DFT results

1. NiCs2P [#187]: r2SCAN+rVV10, from the Fermi surface ⟨ħω_p⟩ 2.91 eV
2. Pb5TaHfTe [#129]: r2SCAN+rVV10, from the Fermi surface ⟨ħω_p⟩ 4.37 eV
3. Y3Ge4 [#63]: r2SCAN, from the Fermi surface ⟨ħω_p⟩ 3.04 eV
4. SnBa3N [#194]: r2SCAN, from the Fermi surface ⟨ħω_p⟩ 2.07 eV
5. RhIr3B [R3m]: r2SCAN, from the Fermi surface ⟨ħω_p⟩ 6.81 eV
6. Cu2Al3 [P-3m1]: r2SCAN+rVV10, from the Fermi surface ⟨ħω_p⟩ 6.22 eV
7. HfSb2 [#129]: r2SCAN, from the Fermi surface ⟨ħω_p⟩ 4.25 eV
8. Mn3SbN [#115]: r2SCAN, from the Fermi surface ⟨ħω_p⟩ 2.16 eV
9. Cd4K3As4 [#139]: r2SCAN, from the Fermi surface ⟨ħω_p⟩ 1.60 eV
10. Ga3Re [#62]: r2SCAN, from the Fermi surface ⟨ħω_p⟩ 2.11 eV
11. YRh2Zn3 [P6/mmm]: r2SCAN+rVV10, from the Fermi surface ⟨ħω_p⟩ 4.90 eV
12. Ba4Li3Ge3As2 [#25]: r2SCAN, from the Fermi surface ⟨ħω_p⟩ 1.56 eV
13. FeTiGe [#189]: r2SCAN, from the Fermi surface ⟨ħω_p⟩ 2.10 eV
14. Ti2CSb2 [#164]: r2SCAN+rVV10, from the Fermi surface ⟨ħω_p⟩ 4.91 eV
15. Ti5SiSb2 [#140]: r2SCAN+rVV10, from the Fermi surface ⟨ħω_p⟩ 2.44 eV
16. ZnSrSi [#194]: r2SCAN, from the Fermi surface ⟨ħω_p⟩ 1.75 eV
17. Y2Lu3Ge3 [#38]: r2SCAN, from the Fermi surface ⟨ħω_p⟩ 1.91 eV
18. FeWP [#62]: r2SCAN, from the Fermi surface ⟨ħω_p⟩ 1.83 eV
19. Sn2Ca3Ge3 [#63]: r2SCAN+rVV10, from the Fermi surface ⟨ħω_p⟩ 4.21 eV
20. PdMnGe [#189]: r2SCAN, from the Fermi surface ⟨ħω_p⟩ 4.11 eV
21. Cd6AuTi [#129]: r2SCAN+rVV10, from the Fermi surface ⟨ħω_p⟩ 6.21 eV
22. Rh2MnMo [#139]: r2SCAN, from the Fermi surface ⟨ħω_p⟩ 4.53 eV
23. AlY3C3 [#51]: r2SCAN+rVV10, from the Fermi surface ⟨ħω_p⟩ 3.31 eV
24. Pd3Bi2Se2 [C2/m]: r2SCAN+rVV10, from the Fermi surface ⟨ħω_p⟩ 3.52 eV
25. 1T-NiTe2 [P-3m1]: r2SCAN+rVV10, from the Fermi surface ⟨ħω_p⟩ 4.94 eV
26. SnY2Te [#166]: r2SCAN, from the Fermi surface ⟨ħω_p⟩ 2.12 eV
27. Hf2BCl2 [#164]: r2SCAN+rVV10, from the Fermi surface ⟨ħω_p⟩ 3.98 eV
28. NbMoB4 [Immm]: r2SCAN, from the Fermi surface ⟨ħω_p⟩ 6.55 eV
29. LaB5C [#99]: r2SCAN, from the Fermi surface ⟨ħω_p⟩ 6.30 eV
30. Pt3Y4Si [#31]: r2SCAN, from the Fermi surface ⟨ħω_p⟩ 1.47 eV
31. NiLa3N [#62]: r2SCAN, from the Fermi surface ⟨ħω_p⟩ 2.11 eV
32. Ta3Pb2S6 [#164]: r2SCAN, from the Fermi surface ⟨ħω_p⟩ 4.23 eV